{"compound": "bare anatase TiO2(101)", "system": "ordered monolayer of the sulfonic acid C6H6O3S (R-SO3H → RSO3* + H*, R = phenyl, H* on a surface anion), 3.45 molecules per nm², 2 per cell", "method": "rev-vdW-DF2", "remark": "this kind of calculation missed its lab check", "film thickness from the topmost atom of the uncoated substrate to the topmost atom of the monolayer, ignoring hydrogen [Å]": 5.8}